conversion of [Sn(OH)6]²⁻ and H3PO4 to [Sn(HPO4)(OH)4(H2O)]²⁻ and H2O in the aqueous phase, ligand, in any protonation state: phosphate
functional: ωB97M-V/SMD//B3LYP-D4 with 12 explicit outer waters
remark: not checked against measurements, and ωB97M-V/SMD's mean absolute error on binding constants is 1.8 log units
log K value for the reaction at 25 °C: 10.6
ΔG°_rxn(25 °C): -60.5 kJ mol⁻¹

bilayer of α-In2Se3 (fourfold side up) on α-In2Se3 (fourfold side down) with its upper layer shifted 5/12 of the cell's long diagonal from AbBcA AcBbA stacking, at -1% biaxial strain, sites lettered from the bottom, anions in capitals, AbBcA BaCcB is at 1/3
functional: r2SCAN+rVV10
remark: not checked against measurements; a layer's own planes slip at some shifts, so it may keep its form only by symmetry
E_tot − E_tot(AbBcA BaCcB stacking): 10.37 meV per unit cell
vertical distance between the nearest atomic planes of adjacent layers: 3.154 Å
dipole potential step (upper vacuum relative to lower vacuum): 16.8 mV

the reaction CH3CH(CH3)OH* → CH3CH(CH2)OH* + H* on Ru(0001) precovered with 1.9 (EtCp) per nm², 1.59 nm² cell
functional: harmonic transition-state theory on optB88-vdW//rev-vdW-DF2
remark: the same calculation in rev-vdW-DF2 missed its lab check on clean surfaces' barriers; may be too fast, as any rise to the separated fragments isn't counted
log10 k_fwd (s⁻¹) at 200 °C: 2.3
log10 k_fwd (s⁻¹) at 300 °C: 4.0
log10 k_fwd (s⁻¹) at 400 °C: 5.2

InGaZnO4 (R3m) containing 3.1×10²¹ cm⁻³ of Se_O defects (6.25% of O sites), crystal with Ga and Zn in separate layers, periodic array of neutral dopants, site beside 1 Ga and 3 Zn, at the undoped r2SCAN lattice, site symmetry 3m, no spin-orbit coupling
functional: LAK on r2SCAN geometries
remark: not checked against measurements; another form is close in energy, and other methods may prefer it
v_doped/v_undoped (conduction band velocity, supercell folding corrected, at the filling level for one electron per dopant): 0.99
retained spectral weight (unfolded conduction band, at the level for 1 electron/dopant): 86 %
selenium admixture in the conduction band at the level reached if each dopant gave one electron: 2.5 %
wavefunction weight of the undoped conduction band on the replaced atom, at the nominal Fermi level for one electron per impurity atom: 2.6 %

gas-phase dissociative electron attachment e⁻ + Nb(NtBu)(NEt2) → Nb(NEt2)⁻ + NtBu
functional: PBE0-D3(BJ)//ωB97X-D3(BJ)
remark: not checked against measurements; a ground state's spin is unsure
thermochemical onset at 0 K: 4.56 eV

H at the Σ5 (310)[001] symmetric tilt grain boundary in fcc Rh, one solute atom per 0.91 nm²
functional: r2SCAN meta-GGA
remark: not checked against measurements
segregation energy of the interstitial solute to the free surface, referenced to an interstitial site in bulk Rh, most favourable site on either fracture surface (negative favours segregation): -0.91 eV

elementary step CH2CHCHCH2* + * → CH2CHCHCH* + H* on C54-TiSi2(111) with Si termination
functional: harmonic transition-state theory on RPBE//rev-vdW-DF2
remark: the surface itself rearranges
common logarithm of the rate constant of the back reaction in s⁻¹ per site, at 300 °C and unit coverages: 8.1

the aqueous half-reaction [Co(OH)2(H2O)4]⁺ + H⁺ + e⁻ ⇌ [Co(OH)(H2O)5]⁺
functional: PBE0-D3(BJ)/SMD//B3LYP-D4 with 12 explicit outer waters
remark: the method's mean absolute error on like measurements is 0.19 V
standard reduction potential on the SHE scale: 1.99 V

second transition state in the aqueous cleavage of the Si-O bond of SiF2-O in the ring SiF2O(SiH2O)4 (a cluster model of SiO2) by HF2⁻, 3 further explicit waters, etchant at 1 mol/L, associative path; at this point: Si-F forms and H transfer
functional: B3LYP-D4/C-PCM
Si–O distance to the leaving group: 1.685 Å
unsigned wavenumber of the imaginary mode: 161 cm⁻¹
Si···F distance for the bond being formed: 2.280 Å
∠(incoming group···central atom–leaving group): 178 degrees

the gas-phase silylation TaBr5 + SiH2Cl2 → Ta(SiHCl2)Br4 + HBr
functional: ωB97X-D3(BJ)
bond length r(Ta–Br) (reactant 1, reacting bond): 2.46 Å
Mayer bond order of the first reactant's reacting tantalum–bromine bond: 1.15
q(Ta) (Hirshfeld, reactant 1): 0.48 e
length of the reacting H–Si bond in the second reactant: 1.47 Å
Mayer bond order of the reacting H-Si bond in the second reactant: 0.94

SiF3CH3* dissociation into CH3* and SiF3* on W(110)
functional: harmonic transition-state theory on rev-vdW-DF2
remark: this method missed its lab check on barriers; DFT didn't follow the whole path
log10 k_fwd (s⁻¹) at 200 °C: 5.5
log10 k_fwd (s⁻¹) at 300 °C: 6.4
log10 k_fwd (s⁻¹) at 400 °C: 7.0
common logarithm of the rate constant of the back reaction in s⁻¹ per site, at 300 °C and unit coverages: -2.4
common logarithm of the reaction probability per molecule striking the surface from the gas at 300 °C: -6.7

gaseous Ti(NMe2)3, name: tris(dimethylamido)titanium
functional: ωB97X-D3(BJ)
Ti Hirshfeld charge: 0.45 e
Hirshfeld charge q(NMe2) of each dimethylamido ligand: -0.15 e
Hirshfeld spin population ρ_spin(Ti): 0.98
spin population per NMe2 group (Hirshfeld): 0.01

AlMe3 adsorbed on AlN(10-10), with one F on each top Al and one H on each top N, adsorbed as the whole molecule, 1.08 per square nanometre
functional: HSE06-D3//r2SCAN+rVV10
remark: not checked against measurements; counts from the monomer, though the vapour can be largely dimers
electronic adsorption energy ΔE_ads, exothermic negative: -0.99 eV

gas-phase dissociative electron attachment e⁻ + SiH3(iPr-amd) → SiH2(iPr-amd) + H⁻, iPr-amd: N,N'-diisopropylacetamidinato
functional: PBE0-D3(BJ)//ωB97X-D3(BJ)
remark: not checked against measurements
thermochemical onset at 0 K: 2.95 eV

amorphous oxide with a metal composition of In:Ga:Zn = 3:1:2, O atom (bonded to 1 In, 2 Ga and 1 Zn; 3.41 Å from the defect) at interstitial H (charge +1; as a hydroxyl; nearest metals Zn at 2.5 Å, Ga at 2.5 Å, In at 2.6 Å, In at 2.8 Å and In at 2.9 Å)
functional: LAK on r2SCAN geometries
remark: such values missed their lab check; a learned potential made the glass; the sign means little, as η is near 1
oxygen-17 quadrupolar coupling C_Q: -2.49 MHz

monoclinic zirconia (space group P2_1/c, no. 14), Cu_{Zr} defect, charge -2, spin 1/2, about C1 symmetry, nucleus: Zr with 7 O at 2.01 to 2.31 Å, 3.6 Å from the atom with the most spin
functional: PBEsol on HSE06 geometries
net spin within the atom's Voronoi cell: 0.005 electrons